First-principles data

At the DD-PBE0 on HSE06 geometries level, As on N's site next to Li on Ga's site in wurtzite GaN in P63mc (charge -1, spin 1/2, about C3v symmetry, nucleus: Ga with 4 N at 1.89 to 1.97 Å, 3.57 Å from the atom with the most spin, mean of 6 alike) shows a ⁶⁹Ga quadrupole coupling constant of -20.0 MHz and a spin density integrated over the atom's Voronoi cell of -0.001 electrons.